Calculated properties

## LiEuO2 (Pnma), (100) surface, 11.3 Å film
PBEsol results
mean nearest-neighbour distance: 1.917 Å
vertical distance between the film's topmost and bottommost nuclei: 10.11 Å
closest atom–atom distance: 1.731 Å

## (1 0 0)-oriented tetragonal Na2LiPSe4 surface (I-4), t_film = 14.2 Å
HSE06 results
mean nearest-neighbour distance: 2.435 Å
vertical distance between the film's topmost and bottommost nuclei: 13.15 Å
closest atom–atom distance: 2.175 Å

## (1 0 0)-oriented tetragonal FrK2CrO4 surface (I-42m), t_film = 9.6 Å
r2SCAN results
mean nearest-neighbour distance: 2.084 Å
vertical distance between the film's topmost and bottommost nuclei: 8.155 Å
closest atom–atom distance: 1.671 Å

## SrCaZn2Sn2 (P3m1), (11-20) surface, 9.3 Å film
PBEsol results
mean nearest-neighbour distance: 2.827 Å
vertical distance between the film's topmost and bottommost nuclei: 7.290 Å
closest atom–atom distance: 2.678 Å

## (0 0 1)-oriented monoclinic MgGeN2 surface (P2_1/c), t_film = 8.3 Å
HSE06 results
mean nearest-neighbour distance: 1.841 Å
vertical distance between the film's topmost and bottommost nuclei: 6.606 Å
closest atom–atom distance: 1.747 Å

## (1 1 0)-oriented tetragonal Zr2Al3 surface (P4/m), t_film = 14.0 Å
r2SCAN results
mean nearest-neighbour distance: 2.839 Å
vertical distance between the film's topmost and bottommost nuclei: 12.99 Å
closest atom–atom distance: 2.724 Å

## La3PtTe2, (100) slab, film thickness ~9 Å, plane indexed on the ordered lattice, Se replacing the outermost Te atoms
PBEsol results
mean nearest-neighbour distance: 2.924 Å
separation of the outermost nuclei along the surface normal: 6.899 Å
nearest-neighbor distance between a substituted site and the rest of the film: 2.982 Å

## (1 1 0)-oriented cubic LaYRuCu surface (F-43m), t_film = 4.9 Å
r2SCAN results
mean nearest-neighbour distance: 2.602 Å
vertical distance between the film's topmost and bottommost nuclei: 3.117 Å
closest atom–atom distance: 2.439 Å

## HfTiS4 (C2/m), sheet, 4 layers
HSE06+D3 results
mean nearest-neighbour distance: 2.443 Å
separation of the outermost nuclei along the surface normal: 20.85 Å
average interlayer spacing: 5.990 Å

## (0 0 1)-oriented orthorhombic CuSn2 surface (Pnma), t_film = 11.7 Å
r2SCAN results
mean nearest-neighbour distance: 2.692 Å
vertical distance between the film's topmost and bottommost nuclei: 10.20 Å
closest atom–atom distance: 2.616 Å

## (1 0 0)-oriented tetragonal AgCu3 surface (P4/nmm), t_film = 5.5 Å
r2SCAN results
mean nearest-neighbour distance: 2.497 Å
vertical distance between the film's topmost and bottommost nuclei: 4.829 Å
closest atom–atom distance: 2.433 Å

## (0 1 0)-oriented orthorhombic HfNiGe surface (Pnma), t_film = 9.6 Å
r2SCAN results
mean nearest-neighbour distance: 2.452 Å
vertical distance between the film's topmost and bottommost nuclei: 8.140 Å
closest atom–atom distance: 2.341 Å

## (10-10)-oriented hexagonal TiPd2In surface (P6_3/mmc), t_film = 11.4 Å
r2SCAN results
mean nearest-neighbour distance: 2.651 Å
vertical distance between the film's topmost and bottommost nuclei: 10.08 Å
closest atom–atom distance: 2.573 Å

## (0 0 1)-oriented orthorhombic Zr6NO2 surface (Pnnm), t_film = 14.6 Å
r2SCAN results
mean nearest-neighbour distance: 2.227 Å
vertical distance between the film's topmost and bottommost nuclei: 12.94 Å
closest atom–atom distance: 2.118 Å

## Ca2RuSi2 (C2/m), (010) surface, 8.5 Å film
r2SCAN results
mean nearest-neighbour distance: 2.582 Å
vertical distance between the film's topmost and bottommost nuclei: 6.800 Å
closest atom–atom distance: 2.283 Å

## SnPtSe4 (C2/m), sheet, 1 layer
r2SCAN+rVV10 results
mean nearest-neighbour distance: 2.551 Å
separation of the outermost nuclei along the surface normal: 3.010 Å
length of lattice vector a: 3.759 Å
b-axis length: 6.494 Å

## (1 0 0)-oriented tetragonal Li2PbGeSe4 surface (I-42m), t_film = 10.3 Å
HSE06 results
mean nearest-neighbour distance: 2.496 Å
vertical distance between the film's topmost and bottommost nuclei: 9.843 Å
closest atom–atom distance: 2.337 Å

## (0 1 0)-oriented monoclinic Cu2CdGeS3Te surface (Cm), t_film = 11.9 Å
HSE06 results
mean nearest-neighbour distance: 2.312 Å
vertical distance between the film's topmost and bottommost nuclei: 11.79 Å
closest atom–atom distance: 2.138 Å

## Mn3Co5Ni2 (P4/mmm), (110) surface, 3.4 Å film
PBEsol results
remark: not the ground state
mean nearest-neighbour distance: 2.364 Å
vertical distance between the film's topmost and bottommost nuclei: 2.206 Å
closest atom–atom distance: 2.309 Å

## ScTiNi2 (P4/mmm), (110) surface, 8.5 Å film
r2SCAN results
mean nearest-neighbour distance: 2.467 Å
vertical distance between the film's topmost and bottommost nuclei: 6.699 Å
closest atom–atom distance: 2.379 Å

## (1 1 0)-oriented tetragonal VHfTaC3 surface (I4mm), t_film = 6.6 Å
r2SCAN results
mean nearest-neighbour distance: 2.110 Å
vertical distance between the film's topmost and bottommost nuclei: 4.580 Å
closest atom–atom distance: 1.951 Å

## (0 1 0)-oriented monoclinic CsSnFBr2 surface (P2_1/m), t_film = 13.1 Å
HSE06 results
mean nearest-neighbour distance: 2.511 Å
vertical distance between the film's topmost and bottommost nuclei: 11.78 Å
closest atom–atom distance: 2.026 Å

## (0 1 0)-oriented monoclinic Ti2VN3 surface (P2_1/m), t_film = 8.8 Å
PBEsol results
mean nearest-neighbour distance: 1.988 Å
vertical distance between the film's topmost and bottommost nuclei: 7.338 Å
closest atom–atom distance: 1.886 Å

## Ca2Cu2Ga, (100) slab, around 8 angstroms thick, outermost calcium swapped out for barium
PBEsol results
mean nearest-neighbour distance: 2.656 Å
separation of the outermost nuclei along the surface normal: 7.545 Å
nearest-neighbor distance between a substituted site and the rest of the film: 3.054 Å